Task: estimate the vdW-DF3-opt1 result for Al2 As5 In3 (space group R3m) (uniaxial [0001] strain of +4.5%).
Answer: strain energy 15.79 meV per atom and uniaxial stress (+ tensile, − compressive) 4.309 GPa

Q: What does r²SCAN give for C2 Ge1 Si1 (space group R3m) (uniaxial [0001] strain of -0.5%)?
A: The strain energy is 0.450 meV per atom and the uniaxial stress (+ tensile, − compressive) is -2.393 GPa.

Q: What does r²SCAN give for C1 Hf2 N4 (space group P3̄m1) (uniaxial [0001] strain of +2%)?
A: The strain energy is 4.171 meV per atom and the uniaxial stress (+ tensile, − compressive) is 5.675 GPa.

Task: estimate the SevenNet-0 (machine-learned potential) result for In1 N4 Sc2 Y1 (space group Pmm2) ((010) in-plane biaxial strain of +2%, no out-of-plane cell relaxation).
Answer: strain energy 12.34 meV per atom and average of the two in-plane principal stresses (tension taken as positive) 7.397 GPa